Computed values

1. ScAlP2 in Pmm2: r2SCAN+rVV10 crystallographic density Dx 2.83 g cm⁻³, E_hull (compound itself excluded from the hull) 52 meV per atom, E_coh 4.93 eV per atom, DOS at the Fermi level 0.10 per eV per atom
2. Ba4Ru3O12 in R-3m: r2SCAN meta-GGA crystallographic density Dx 6.68 g cm⁻³, E_hull (compound itself excluded from the hull) -21 meV per atom, E_coh 5.28 eV per atom, DOS at the Fermi level 0.44 per eV per atom
3. Tc3Mn3Sn2 in Amm2: r2SCAN meta-GGA (remark: the magnetic order is undecided) largest atom-resolved magnetic moment 3.66 μ_B, magnetization 0.00 T, Fermi-level spin polarization magnitude 0.00 %, energetic preference for ferromagnetism over the lowest-lying alternative ordering -84 meV per magnetic atom
4. MgNi5As4 in Cmc21: r2SCAN+rVV10 calculated energy band gap 0.00 eV
5. BaTa3Zn5 in Pmma: r2SCAN meta-GGA formation energy per atom -0.10 eV per atom
6. YTi15O24 in P1: r2SCAN+U net magnetic moment μ 0.38 μB per atom
7. Hf4CoC2 in Cmcm: r2SCAN meta-GGA compression modulus 181 GPa
8. TaNb8Ge in R-3m, (11-20) surface plane: r2SCAN meta-GGA work function 4.41 eV
9. NiAu2ZrO4 in P4/mmm: r2SCAN+U volume per atom 12.5 Å³ per atom
10. Nb2VMn6 in P1: r2SCAN meta-GGA formation energy per atom 0.02 eV per atom
11. low-temperature lithium arsenate: diffusion Monte Carlo on cohesion (with LDA's fixed nodes) atomisation energy per atom calculated with diffusion QMC 4.51 eV per atom
12. Ra4BaThMo2O12 in P-1: HSE06 hybrid DFT formation energy per atom -2.66 eV per atom